## Hf3ZrN4 (Imm2), (100) surface, 6.3 Å film
GGA-PBE results
nearest-neighbor distance averaged over all atoms: 2.139 angstrom
film thickness (nucleus to nucleus): 4.730 angstrom
closest atom–atom distance: 2.063 angstrom

## bcc Ra (110), slab thickness = 17.9 Å
r2SCAN+SOC results
surface energy σ: 0.28 J/m^2